DFT results

When Ca at the Nb position (Ca_Nb) in Nb₂N (diniobium nitride) (space group P3̄1m) (chemical potentials bounded by the elemental phases or spontaneous vacancy formation, competing compounds not considered) is calculated with optB86b-vdW on r2SCAN geometries (remark: not checked against measurements), the solution energy of Ca under Nb-rich conditions, relative to bulk Ca is 1.44 eV and the solution energy of Ca under N-rich conditions, relative to bulk Ca is -0.14 eV.
We ran HSE06 on r2SCAN geometries on an O atom (bonded to 1 In and 2 Ga at 1.84 to 2.15 Å) (the higher in coupling of 2 such) in amorphous indium gallium zinc oxide with an atomic ratio of In:Ga:Zn = 2:3:1 (defect-free, melt-quenched sample 7) (remark: such values missed their lab check; a learned potential made the glass) and found that its C_Q (e²qQ/h) of ¹⁷O is 4.74 MHz.
When the aqueous oxidation of the Si-Sb bond of Si(OH)3-SbH2 (a cluster model of antimony-doped silicon) by peracetic acid (oxidation in a single elementary step, 1 molar etchant, 3 more waters included explicitly) is calculated with LC-ωPBE-D3(BJ)/SMD//B3LYP-D4 (remark: this method missed its lab check), the Gibbs free energy barrier at 25 °C (largest rise from the reactants or any preceding minimum) is 77.7 kJ mol⁻¹ and the log10 of the per-bond transition state theory rate in s⁻¹ at 25 °C in 1 M etchant is -0.8.
When an H atom (of a hydroxyl; nearest O at 0.970 and 2.68 Å; its O has Zn at 2.00 Å (which has 4 O), Zn at 2.03 Å (4 O), Zn at 2.13 Å (4 O)) at interstitial H (charge -1; as a hydroxyl; nearest metals Zn at 2.3 Å, In at 2.4 Å, Zn at 2.5 Å, Zn at 2.6 Å and In at 3.1 Å) in amorphous In-Zn mixed oxide with a molar In-to-Zn ratio of 1:2 is calculated with LAK on r2SCAN geometries (remark: such values missed their lab check, which had only other elements; a learned potential made the glass; it may ionize in a larger cell; metals trap two of the electrons, and in HSE06 such forms are almost never as stable as charge +1; includes a lasting rearrangement of the glass), the ²H quadrupolar coupling constant (C_Q) is 0.288 MHz and the EFG asymmetry parameter η is 0.04.
When the elementary step AlH(CH₃)₂* ⟶ AlH(CH₃)* + CH₃* on Al₃Ti(110) (Al termination) precovered with 3.6 N(CH₃)₂/nm² (periodic surface cell of 1.4 square nanometres) is calculated with optB88-vdW//rev-vdW-DF2 (remark: this method puts whole depositions too far uphill; the layer rearranges into a higher form than its reference, and a lower one may exist; an adsorbed state may be short-lived; it may split as it lands), the energy of reaction with all species adsorbed separately is -0.38 eV.
We ran r²SCAN on an O atom (bonded to 3 Ga; 3.56 Å from the defect) at an O vacancy with one H 2.9 Å away (charge -1; as H on metal; the missing O was bonded to 4 Ga; the metals nearest to the vacant site are Ga at 1.4 Å, Ga at 1.5 Å, Ga at 2.4 Å, Ga at 3.5 Å and Ga at 3.8 Å) in amorphous In-Ga mixed oxide with a molar In-to-Ga ratio of 1:5 (remark: not checked against measurements; a learned potential made the glass; metals trap two of the electrons, and in HSE06 such forms are almost never as stable as charge +1; without the cell's charged background, about 0.2 eV higher per unit of positive charge; with the core hole its sign may differ) and found that its initial-state O 1s binding energy relative to the average for oxygen in the defect-free film is -0.74 eV and its change in the atom's initial-state O 1s binding energy on introducing the defect is -0.08 eV.
When a surface Al atom (bonded to F and 3 N; 1.7 Å below the adsorbate-free surface's top heavy atom) beside intact adsorbed BCl3 on AlN (0001) face with adsorbed fluorine (F/top-layer Al atomic ratio = 0.75) (surface coverage 1.00 nm⁻²) is calculated with HSE06 ΔSCF on r2SCAN+rVV10 geometries (remark: its lab check passed, but had no case like this; the slab has an unscreened polarization field; the slab's own field lowers the top's lines by roughly 0.55 eV against the substrate's; a bond of the surface opens), the Al 2p3/2 core-level shift with respect to the substrate line is -0.33 eV.
When Cl loss from adsorbed Si₂Cl₆ to give SiCl₂SiCl₃* and Cl* on Co/Si-terminated CoSi(100) with 20.5 atoms/nm² of predeposited Co (periodic surface cell of 1.17 square nanometres) is calculated with harmonic transition-state theory on r2SCAN+rVV10//rev-vdW-DF2 (remark: the same calculation in rev-vdW-DF2 missed its lab check on clean surfaces' barriers; the energy of spin polarization is rev-vdW-DF2's; it may split as it lands; the slab's lower magnetic state isn't used; may be too fast, as any rise to the separated fragments isn't counted; further bonds break past the saddle), the log10 of the forward rate constant in s⁻¹ at 200 °C is 11.1, the log10 of the forward rate constant in s⁻¹ at 300 °C is 11.3 and the log10 of the forward rate constant in s⁻¹ at 400 °C is 11.5.
When an O atom (neighbours Ga at 1.89 Å (which has 4 O), Ga at 1.92 Å (4 O), Zn at 2.07 Å (4 O), Zn at 2.25 Å (4 O)) in amorphous Ga-Zn mixed oxide with a molar Ga-to-Zn ratio of 1:2 (undefected host, quenched structure no. 2, broadening width 1 eV, energies corrected to reproduce the experimental peak in ZnO) is calculated with r2SCAN with half a core hole (remark: not checked against measurements; a learned potential made the glass), the σ_peak (O K-edge absorption, 1st of 2 peaks) is 1.35 Mb and the O K-edge absorption cross section at the 2nd of 2 peaks is 0.49 Mb.
When the reaction Ir(acac)(CO)2* → Ir(CO)2* + acac* on Ir(211) precovered with 5.5 H per nm² (1.82 nm² cell, acac: acetylacetonate) is calculated with optB88-vdW//rev-vdW-DF2 (remark: the same calculation in rev-vdW-DF2 missed its lab check on clean surfaces' barriers), the transition-state energy relative to the gas-phase reactant is -2.47 eV and the TS energy shift, covered minus clean surface, gas-referenced is 1.74 eV.
We ran LDA on monoclinic P21/c Hf₀.₅Zr₀.₅O₂ with 12.5% cation-site Tm doping and 3.12% of O sites vacant for charge compensation (0 GPa, Hf₁₄Zr₁₄Tm₄O₆₂ quasirandom supercell, single configuration) (remark: not checked against measurements) and found that its energy relative to the polar o-phase (Pca2_1) is -17.0 meV per formula unit.
When a surface Hf atom (bonded to 7 O and F; 5.5 Å below the adsorbate-free surface's top heavy atom) beside intact adsorbed AlEt3 on monoclinic HfO₂ (1̄11) surface after fluorination (18.3 × 10¹⁴ F atoms/cm²) (surface coverage 0.76 nm⁻²) is calculated with r2SCAN on r2SCAN+rVV10 geometries (remark: the surface is metastable, as it has a lower form; partly dissociated, with a bond stretched by over 18%; a bond of the surface opens), the ground-state q_Bader(Hf) is 2.67 e and the Bader charge on Hf in the core-hole state, including the charge of the hole is 2.82 e.
When one Al adatom at the triangular-microfaceted B step of the Au(111) surface is calculated with transition-state theory on PBEsol with r2SCAN+rVV10's prefactor (remark: the same calculation in r2SCAN+rVV10 missed its lab check on barriers; the adatom is metastable, as it's lower once it enters or rearranges the surface), the hopping rate per path along the step edge, at its foot, at 25 °C is 8.6e+08 s⁻¹, the hopping rate per path along the step edge, at its foot, at 100 °C is 4.6e+09 s⁻¹, the hopping rate per path along the step edge, at its foot, at 250 °C is 3.1e+10 s⁻¹ and the hopping rate per path along the step edge, at its foot, at 400 °C is 9e+10 s⁻¹.
We ran r²SCAN on Os at the Si position (Os_Si) in TiSi₂ (titanium disilicide) (space group Fddd) and found that its Bader charge on Os is -1.31 e, its magnetic moment on the Os atom is 0 μB, its trace of the relaxation volume tensor is 3.5 Å³, its minimum Os-Si distance is 2.55 Å and its minimum Os-Ti distance is 2.56 Å.
We ran r2SCAN ΔSCF on r2SCAN+rVV10 geometries on an O atom (bonded to Ru, and to Ga of the surface; one of 2 alike) of intact adsorbed RuO4 on clean GaAs(110) surface (surface coverage 0.74 nm⁻²) (remark: not checked against measurements; partly dissociated, with a bond stretched by over 18%; a bond of the surface opens) and found that its ΔBE(O 1s) vs. O bonded to Ru in RuO₄(g) is -4.94 eV, its O 1s BE shift, initial-state part (reference: O bonded to Ru in gas-phase RuO₄) is -2.49 eV and its final-state contribution to the O 1s core-level shift relative to O bonded to Ru in gas-phase RuO₄ is -2.45 eV.
We ran LDA on polar Pca2₁ HfO₂ containing Y on 12.5% of cation sites together with compensating O-site vacancies on 3.12% of O sites ((001) film, 0% biaxial strain, Hf₂₈Y₄O₆₂ SQS cell, homogeneous polarization switching via Pbcm with O crossing the cation planes) (remark: the same calculation in r2SCAN+rVV10 missed its lab check; real films switch at far lower fields) and found that its intrinsic coercive field from max. dE/dP along the path, forward switching is 22.5 MV/cm and its intrinsic coercive field for backward switching, from the steepest slope of the energy path is 29.9 MV/cm.
When a substitutional W dopant (W_Si) in diamond cubic silicon (charge -1, spin 1/2, about D2d symmetry, nucleus: Si with 4 Si at 2.35 to 2.36 Å, 3.88 Å from the atom with the most spin, mean of 8 alike) is calculated with DD-PBE0 on HSE06 geometries (remark: the isotropic part lacks core polarization), the ²⁹Si isotropic hyperfine coupling constant is -3.89 MHz and the anisotropic ²⁹Si hyperfine constant b (A∥ = a + 2b) is -0.86 MHz.
We ran r2SCAN+rVV10 on isolated Y atom on free-standing monolayer 1H-MoS₂ with one Re-for-Mo substitution (remark: this method missed its lab check) and found that its energy of the transition state for crossing the sheet, with the free atom as zero is 0.40 eV, its E_f of the penetration transition state (μ_Y = bulk Y) is 4.74 eV and its energy at the through-sheet saddle point with respect to an adatom on the defect-free sheet is 3.05 eV.
When a Ga atom (bonded to 4 N at 1.84 to 1.98 Å; 3.1 Å from the defect's centre; 4.2 Å into the GaN from the interface at the N face (000-1) of GaN) at a Ga vacancy (charge -3; 4.2 Å into the GaN from the interface at the N face (000-1) of GaN) in a stack of Al2O3 on GaN(0001) is calculated with r2SCAN ΔSCF on HSE06 geometries (remark: atoms' shifts narrowly missed their lab check; one small model of the interface; the glass has partly ordered), the ΔE_B(Ga 2p) relative to the same atom in the defect-free system is -1.42 eV.
When (O₂)_i in a-InZnO (In:Zn = 1:1) (at a site beside a void where it rests at charge 0 as a triplet O2 molecule, with O bonded to no metal, and O bonded to In at 2.41 Å, In at 2.62 Å) is calculated with r²SCAN (remark: a learned potential made the glass; not checked against measurements, and a related check on crystals missed; one site in one model), the (0/−) level's depth below the conduction band minimum is 0.54 eV.
When GaN(10-10), with one OH on each top Ga and one H on each top N, after adsorbing 8.1 HCl per nm² (0.99 nm² cell) is calculated with rev-vdW-DF2//r2SCAN+rVV10 (remark: a rebuilt layer, which a real surface needn't reach), the E_vac(modified) − E_vac(unmodified), each relative to the potential deep in the slab is 1.70 eV.
When a vacant Si site near the boundary between Al₂O₃ and a Si(001) substrate (3.0 Å into the Si from interface 2, the lower (001) face of Si against Al2O3, at a site bonded to 4 Si) is calculated with HISS (remark: one site in one model; a nearby site is lower; a lower state of another sort isn't counted; a broken-symmetry spin state; the same calculation in HSE06 missed its lab check), the effective correlation energy U for defect charge q = +1 is 0.28 eV and the effective correlation energy U for defect charge q = 0 is 0.86 eV.
We ran ωB97M(2) with measured sublimation enthalpies and rev-vdW-DF2's formation energy of the solid on the reaction Al(CH3CH(CH2)CH3)3(g) + RuCp2(g) → RuAl(s) + 23/8 CH3C(CH2)CH3(g) + 7/2 CH3CCH(g) (remark: the same calculation in ωB97M-V missed its lab check) and found that its heat of reaction at 298 K (ΔH) is 5.67 eV.
When the reaction Mo((CH3)3CN)2(N(CH3)2)2* → Mo((CH3)3CN)2(CH3NCH2)(N(CH3)2)* + H* on Si-terminated Mo3Si(110) is calculated with harmonic transition-state theory on r2SCAN+rVV10//rev-vdW-DF2 (remark: the same calculation in rev-vdW-DF2 missed its lab check on barriers), the log10 of the forward rate constant in s⁻¹ at 200 °C is 3.0, the log10 of the forward rate constant in s⁻¹ at 300 °C is 4.7 and the log10 of the forward rate constant in s⁻¹ at 400 °C is 6.0.
When the first transition state in the aqueous cleavage of the Ti-O bond of Ti(OSiH3)2(OH)-OSiH3 (a cluster model of a silicate of Ti) by HF2⁻ (3 further explicit waters, etchant at 1 mol/L, a path on which the metal first binds the new group; at this point: Ti-F forms and H transfer) is calculated with ωB97M-V/SMD//B3LYP-D4, the Ti-O Wiberg bond order (bond to the leaving group) is 0.86, the IAO atomic charge at the Ti centre is 1.46 e, the IAO partial charge of the leaving oxygen atom is -0.89 e and the Wiberg bond index of the forming Ti–F bond is 0.12.
When an uncharged 180-degree domain wall in monolayer PbSnS₂ with the SnS structure (Pb and S below, Sn and S above) (initialized with the wall between two rows, supercell of 10 cells with two walls) is calculated with r2SCAN+rVV10 (remark: not checked against measurements; the wall may be at a saddle, and functionals differ widely), the domain-wall energy per unit length (negative when stripes are favoured) is 20.48 meV/Å, the width of the domain wall from the steepest gradient between rows is 7.2 Å and the maximum polar displacement within a domain as a fraction of the single-domain value is 1.
We ran rev-vdW-DF2//r2SCAN+rVV10 on the reaction O-H* + AsCl3 → O-AsCl2* + HCl (first ligand exchange) on (101)-oriented alpha-cristobalite SiO₂ with a silanol number of 4.9 OH/nm2 (all single silanols) (computational cell spanning 1.63 nm^2) (remark: r2SCAN+rVV10 missed its lab check on barriers) and found that its activation energy from the adsorbed state is 0.83 eV, its TS energy relative to isolated reactants is 0.31 eV, its E(TS) − E(adsorbed products) is 0.41 eV and its overall ΔE‡ including the desorption step (greatest rise from any state to any that follows it) is 0.83 eV.
When an O atom (bonded to 1 In and 3 Zn; 2.70 Å from the defect) at an O vacancy (charge 0; the missing O was bonded to 1 Ga and 3 Zn; nearest metals Zn at 1.5 Å, Ga at 2.2 Å, Zn at 2.4 Å, Zn at 2.6 Å and Ga at 3.1 Å) in amorphous indium gallium zinc oxide with an atomic ratio of In:Ga:Zn = 1:3:6 is calculated with r²SCAN (remark: not checked against measurements; a learned potential made the glass; it may ionize in a larger cell; with the core hole its sign may differ), the initial-state O 1s binding energy relative to the average for oxygen in the defect-free film is -0.27 eV and the change in the atom's initial-state O 1s binding energy on introducing the defect is 0.32 eV.
When an In atom (bonded to 7 O; to 6 O without the defect; 2.87 Å from the defect) at interstitial H (charge -1; as a hydroxyl; nearest metals In at 2.5 Å, In at 2.7 Å, In at 2.9 Å, In at 2.9 Å and In at 3.1 Å) in amorphous-phase In₂O₃ is calculated with LAK on r2SCAN geometries (remark: such values missed their lab check, which had only other elements; a learned potential made the glass; the structure isn't a minimum in HSE06; it may ionize in a larger cell; metals trap two of the electrons, and in HSE06 such forms are almost never as stable as charge +1), the ¹¹⁵In C_Q is -193 MHz.
When the ligand transfer F* + SiHCl(CH3)2 → Cl* + SiHF(CH3)2, which hands Cl to a top Zr atom (originally bonded to 6 F) on (100) crystal plane of beta-phase ZrF₄, as a surface (in-plane supercell area: 1.54 nm2) is calculated with HSE06-D3(BJ)//r2SCAN+rVV10 (remark: r2SCAN+rVV10 missed its lab check on barriers; a more strongly bound state lies off this path), the E_a,overall (largest rise from any state to a later one, incl. desorption) is 0.88 eV.
We ran DD-RSH-CAM on Au at the Ta position (Au_Ta) in ferroelectric lithium tantalate and found that its minimum Au–O interatomic distance in charge state +4 is 1.93 Å, its off-center distance of the Au dopant, charge state +4 is 0.24 Å, its minimum Au–O interatomic distance in charge state +3 is 1.93 Å, its off-center distance of the Au dopant, charge state +3 is 0.24 Å, its minimum Au–O interatomic distance in charge state +2 is 1.93 Å and its off-center distance of the Au dopant, charge state +2 is 0.20 Å.
We ran ωB97M-V/SMD//B3LYP-D4 on In–N bond cleavage in InCl₂(H₂O)-NHIn(OH)₂(H₂O) (a cluster model of InN) by HF₂⁻ in aqueous solution (1 M etchant, 3 more waters treated explicitly, bond from the metal to the incoming group forms first) (remark: this method missed its lab check; includes the metal's uptake of water; the metal may hold too few waters; forms with a further bridge, which can be much lower, were left out) and found that its ΔG(separated reactants → reactant complex) at 25 °C is -40.8 kJ mol⁻¹, its ΔG_TS1 relative to the sum of the isolated reactants (In–F bond making, T = 25 °C) is -15.5 kJ mol⁻¹, its free energy at 25 °C of the intermediate with the bond unbroken and a new non-aqua ligand on the metal centre, relative to the isolated reactants is -58.0 kJ mol⁻¹, its free-energy change from the separated reactants to the second transition state (In–N bond scission accompanied by hydrogen transfer) at 25 °C is 1.4 kJ mol⁻¹ and its ΔG_PC relative to isolated reactants (T = 25 °C) is -79.4 kJ mol⁻¹.